First-principles data

Formula	Theory	Remark	Thermochemical threshold energy at 0 K [eV]
formation of the SiHBr⁺/H⁻ ion pair in electron collisions with free SiH₂Br molecules	r2SCAN-D4//ωB97X-D3(BJ)	not checked against measurements	10.81
electron-impact fragmentation of HfCl(NH₂)₃ gas into the positive ion HfCl(NH₂)₂⁺ and the negative ion NH₂⁻	ωB97M-V//ωB97X-D3(BJ)	not checked against measurements	10.40